Simulation summary

Compound, Symmetry, System, Functional, Remark, Result, measured
orthorhombic Sc7Sb2Te2, No. 44, -, r2SCAN+rVV10, -, mass density 5.20 g/cm³; energy above the convex hull of competing phases 68 meV per atom; crystal binding energy relative to isolated atoms 4.58 eV atom⁻¹; electronic DOS g(E_F) 0.69 per eV per atom, -
cubic Sc3InO, No. 221, -, r2SCAN+rVV10, -, E_form -1.65 eV atom⁻¹, -
CdSb2Se4, C2/m, -, r2SCAN, -, volume 30.7 Å³ per atom, -
K2Pd3P2, Cmcm, -, r2SCAN, -, total magnetic moment per atom 0.00 μB/atom, -
Hf2NbAl, Cmcm, (221) surface, r2SCAN, -, WF 4.22 eV, -
triclinic Cs3Cu4Mn(SO4)8, No. 1, -, r2SCAN+U, -, total magnetic moment per atom 0.25 μB/atom, -
orthorhombic ZrNbW, No. 74, -, r2SCAN, -, E_form -0.03 eV atom⁻¹, -
cubic Mg6TiO8, No. 225, -, HSE06, -, "calculated smallest direct band-gap energy E_g,dir 5.59 eV; mass density 3.57 g/cm³; energy above the convex hull of competing phases 29 meV per atom", -
rock-salt VH, No. 225, (111) slab, r2SCAN, -, WF 4.57 eV, -
Ra2Pb(AsO4)2, R-3m, (0001) surface, r2SCAN, -, γ_surf 0.41 J/m2, -
trigonal Pt3Be2, No. 164, (10-10) slab, r2SCAN, -, γ_surf 2.18 J/m2, -
CuAlTeSe, Cc, "neutral Cu vacancy, Cu-rich", r2SCAN, -, ΔE_f 0.21 eV, -
triclinic Ga14AlWO24, No. 1, -, r2SCAN, the magnetic order is undecided, total magnetic moment per atom 0.00 μB/atom, -
pseudowollastonite-type SrSiO3, -, -, HSE06, -, "minimum vertical separation between the two lowest conduction bands near the CBM (HSE06, up to 5 eV) 1.41 eV", -
tetragonal ZnGa2SnP4, No. 121, -, r2SCAN, -, electronic part of the relative permittivity (ε_el) 9.96; minimum optical phonon frequency at q = 0 97 cm^-1; max. Gamma-point phonon frequency (incl. LO/TO splitting) 377 cm^-1, -
monoclinic Ni2CoSe4, No. 12, -, r2SCAN, -, mass density 7.00 g/cm³; energy above the convex hull of competing phases 69 meV per atom; crystal binding energy relative to isolated atoms 3.76 eV atom⁻¹; electronic DOS g(E_F) 0.37 per eV per atom, -
orthorhombic NiMnSiO4, No. 62, -, HSE06, -, volume 10.9 Å³ per atom, -
tetragonal Cs3Ca2Br7, No. 139, -, DD-r2SCANH with spin-orbit coupling, -, energy by which the lowest direct gap exceeds the band gap with the DD-r2SCANH functional 0.10 eV, -
MgO, F-43m, (110) surface, r2SCAN, -, ionization potential (IP) 5.75 eV, MgO (Fm-3m): ionisation energy = 6.7 eV (MIES)
LaScCu4, P6/mmm, (20-23) surface, r2SCAN+rVV10, -, WF 3.41 eV, -
orthorhombic Zr4N, No. 64, -, r2SCAN, -, shear modulus 64 GPa; modulus of elasticity 162 GPa, -
monoclinic Cu2HgGeTeS3, No. 8, -, r2SCAN, -, mass density 5.91 g/cm³; energy above the convex hull of competing phases 73 meV per atom; crystal binding energy relative to isolated atoms 3.20 eV atom⁻¹, -
Th2Ir2Si, C2/c, -, r2SCAN, -, volume 21.0 Å³ per atom, -
MgTeO4, P2/c, -, HSE06, -, calculated electronic band gap 3.65 eV, -